Zr3Ni20B6 (Fm-3m) was studied in GGA-PBE, where its volume per atom equals 10.5 A^3/atom. Within DFT-LDA, ordered In$_{0.5}$Ga$_{0.5}$S (R3m, no. 160) is found to have a hole conductivity effective mass (directional harmonic mean) of 0.251 m₀, a shear modulus (VRH average) of 22.65 GPa, a VRH Young's modulus of 56.50 GPa, a C$_{11}$ of 97.19 GPa and a C$_{12}$ of 30.27 GPa.